Q: What does PBEsol on HSE06 geometries give for the Mg_{Si}-Sn_{Si} associate in alpha-quartz O2Si [P3221] (charge -1, spin 1/2, about C1 symmetry, nucleus: Si with 4 O at 1.61 to 1.62 Å, 5.42 Å from the atom with the most spin) (remark: HSE06, which gave the structure, may spread the hole too far)?
A: The spin-up minus spin-down electron count in the atom's Voronoi cell is 0.000 electrons.

Q: What does harmonic transition-state theory on rev-vdW-DF2 give for the reaction Si3H8* → SiH3SiH2SiH2* + H* on Si-terminated TaSi2(10-12) precovered with 11.8 Si per nm² (1.53 nm² cell) (remark: this method missed its lab check on clean surfaces' barriers)?
A: The log10 of the rate constant of the forward reaction in s⁻¹ at 200 °C is 7.2, the log10 of the rate constant of the forward reaction in s⁻¹ at 300 °C is 8.0, the log10 of the rate constant of the forward reaction in s⁻¹ at 400 °C is 8.6, the log10 of the reverse rate coefficient in s⁻¹ per surface site at 300 °C, for unit coverages of the reacting species is -1.2 and the base-10 logarithm of the reactive sticking coefficient at 300 °C is -3.2.

Task: estimate the RPBE//rev-vdW-DF2 result for the reaction AlH(Cp)* → AlH* + (Cp)* on Al/Ru-terminated RuAl(110) (remark: this method puts whole depositions too far uphill; an adsorbate's ring lies on the surface, and has nearly left its metal).
Answer: energy change of the surface reaction, each species adsorbed on its own -0.04 eV

Task: estimate the DD-PBE0 on HSE06 geometries result for the Ti_{Hf}-O_{i} associate in monoclinic HfO2 [P21/c] (charge +1, spin 1/2, about C1 symmetry, nucleus: Hf with 8 O at 2.04 to 2.75 Å, 2.75 Å from the atom with the most spin) (remark: the isotropic part lacks core polarization).
Answer: ¹⁷⁷Hf isotropic hyperfine parameter a_iso 3.57 MHz and axial part (A∥ − A_iso)/2 of the ¹⁷⁷Hf hyperfine tensor 1.59 MHz

Task: estimate the DFT-r2SCAN result for the Sn_{Si}-N_{i} associate in Si (N↑ − N↓ equivalent to 0 μB at q = +1 and 1 μB at q = 0) (remark: such values missed their lab check).
Answer: emission bandwidth at 0 K for electron capture by a center of charge +1 0.10 eV and FWHM at 0 K of the luminescence from hole capture by a centre of charge 0 0.10 eV

Q: What does DFT-HSE06 give for adsorbed Cr atom (Cr_ad) on free-standing monolayer 1T-HfS2 (remark: such sites, shapes and spins missed their lab check)?
A: The total magnetic moment (spin only) in charge state +2 is 4 Bohr magnetons, the Cr–S bond length to the nearest neighbor (q = +2) is 2.31 Å, the height of the Cr atom above the outermost atomic plane (q = +2) is 1.16 Å, the Bader charge of the Cr atom in charge state +2 is 1.26 e, the total magnetic moment (spin only) in charge state +1 is 5 Bohr magnetons and the Cr–S bond length to the nearest neighbor (q = +1) is 2.40 Å.

Task: estimate the DFT-r2SCAN result for Mo diffusing along the Ir(111)/TiN(111) CSL interface (Ti termination) (surface cell ratio 16:13, misorientation 13.9°, ε1 = 0.8% and ε2 = 0.8% in TiN) (remark: this method missed its lab check; an idealized interface; metastable, as the host can rebuild around the defect).
Answer: energy of the Mo–vacancy complex on Ir sites above the most stable Mo configuration there 1.22 eV

Q: What does ωB97X-D3(BJ) give for the initial complex formed between RhH(CO)3 and PH3 in the gas phase before the oxidative-addition step that yields RhH2(PH2)(CO)3 (S = 0)?
A: The P–H separation for the bond that undergoes scission in the reaction is 1.41 Å, the Mayer bond order of the P–H bond broken in the reaction is 0.95, the r(Rh–P) for the bond made in the reaction is 2.31 Å, the Rh-P MBO (bond formed on reaction) is 0.81, the r(Rh–H) for the bond made in the reaction is 3.24 Å and the Rh-H MBO (bond formed on reaction) is 0.00.

Q: What does RPBE//rev-vdW-DF2 give for Al(CH3)BrCl/D0_23-ZrAl3(110) (Al-terminated) (remark: the same calculation in rev-vdW-DF2 missed its lab check)?
A: The Ead (negative = bound) is -1.15 eV and the formation energy E_f with respect to solid aluminum and gaseous HBr, CH4, HCl and H2 is -2.57 eV.

Task: estimate the ωB97M-V/SMD//B3LYP-D4 result for the first intermediate in the aqueous oxidation of the Si-Si bond of Si(OH)2-Si on an edge of a ten-atom cage cut from silicon and capped with H, as on a (100) face (a cluster model of silicon) by H2O2 with F⁻ (3 further explicit waters, etchant at 1 mol/L, its parts already together, multistep oxidation; at this point: adduct).
Answer: Si–Si(leaving group) Wiberg bond index 0.74, intrinsic atomic orbital partial charge on the central silicon atom 1.29 e, intrinsic atomic orbital (IAO) charge of the departing silicon -0.11 e and Wiberg bond index of the newly formed Si–F bond 0.38

Task: estimate the harmonic transition-state theory on rev-vdW-DF2 result for the dissociation of adsorbed HI into adsorbed H and I on Rh(111) with 11.9 preadsorbed F atoms per nm² (simulation cell of 1.01 nm² in the surface plane) (remark: this method missed its lab check on clean surfaces' barriers; an adsorbed state may be short-lived; no saddle, as the path falls straight to the products).
Answer: log10 of the rate constant of the forward reaction in s⁻¹ at 200 °C 11.6, log10 of the rate constant of the forward reaction in s⁻¹ at 300 °C 11.6 and log10 of the rate constant of the forward reaction in s⁻¹ at 400 °C 11.7

Q: What does r²SCAN+rVV10 give for a Se vacancy with added N near the interface of amorphous Al2O3 on monolayer WSe2 (1.6 Å into the monolayer WSe2 from interface 1) (remark: one site in one model; includes a wider rearrangement of the stack; not checked against measurements)?
A: The passivation reaction energy (negative if exothermic) exchanging atoms with N2 molecules at a Fermi level at mid-gap of monolayer WSe2 is -2.24 eV and the passivation reaction energy (negative if exothermic) from NH3, releasing 3/2 H2 (Fermi level at mid-gap of monolayer WSe2) is -1.25 eV.